First-principles data

At the r²SCAN+rVV10 level, amorphous Hf69Nb25Bi6 oxide (remark: a learned potential made the glass) shows a material density of 7.894 g/cc, a Young's modulus of elasticity of 117.615 GPa, an avg. CN of cations of 6.172, an average bond length of 2.086 Å and a formation energy per atom (E_form) of -3.366 eV per atom.